formula; system; theory; remark; dielectric constant along b between fields of ±1 MV/cm; polarisation response to a 1 MV/cm field along b, in the less polarisable sense [μC/cm²]; energy-storage density W at E = 1 MV/cm (E ∥ b, stiffer polarity) [J/cm³]; field-induced polarization at 1 MV/cm along b in the softer sense [μC/cm²]; charged energy density for a b-axis field of 1 MV/cm with the dielectrically softer polarity [J/cm³]
perovskite BaTiO3 with 1 Y_Ti and 1 Nb_Ti substitutions in 8 formula units; lowest-energy configuration found, relaxed at zero stress, space group Cm, pseudocubic axes a ≤ b ≤ c, single domain, clamped, 0 K; DFT (PBEsol); "the same calculation in r2SCAN+rVV10 missed its lab check; seems to include a switch that may be irreversible; the cell is polar, so this may be a frozen ferroelectric's response"; 103; 3.64; 1.73; 14.47; 6.52